Calculations on NaCuO (sodium copper oxide) (I4/mmm) with DD-r2SCANH with spin-orbit coupling yield a smallest vertical gap relative to the band gap Eg, both from DD-r2SCANH of 0.18 eV.

Calculations on Cs2CaH4 (cesium calcium hydride) (I4/mmm) with DD-r2SCANH with spin-orbit coupling yield a smallest vertical gap relative to the band gap Eg, both from DD-r2SCANH of 0.03 eV.

With DD-r2SCANH with spin-orbit coupling, we obtain for Al2SbP (R3m) a smallest vertical gap relative to the band gap Eg, both from DD-r2SCANH of 0.08 eV.

With DD-r2SCANH with spin-orbit coupling, we obtain for TaGaSrBaO6 (F-43m) a smallest vertical gap relative to the band gap Eg, both from DD-r2SCANH of 0.00 eV.

With DD-r2SCANH with spin-orbit coupling, we obtain for AgGaSeS (Cc) a smallest vertical gap relative to the band gap Eg, both from DD-r2SCANH of 0.00 eV.

Calculations on langasite-type barium niobium gallium silicate with DD-r2SCANH with spin-orbit coupling yield a smallest vertical gap relative to the band gap Eg, both from DD-r2SCANH of 0.10 eV.

Calculations on Ba4Ti3O10 (barium titanium oxide) (Fmm2) with DD-r2SCANH with spin-orbit coupling yield a smallest vertical gap relative to the band gap Eg, both from DD-r2SCANH of 0.19 eV.

With DD-r2SCANH with spin-orbit coupling, we obtain for CuMg2BS4 (I-4) a smallest vertical gap relative to the band gap Eg, both from DD-r2SCANH of 0.00 eV.